Crystal; Case; Theory; Remark; E_vac − E_CBM [eV]; lab value
B1 magnesia(110) surface; t_film = 13.4 Å; r²SCAN+rVV10; -; 2.25; MgO (rocksalt, Fm-3m): electron affinity 0.85 eV (300 K)
ordered WSe1.75S0.25; two-dimensional crystal; DFT-PBE; doubtful; 3.51; -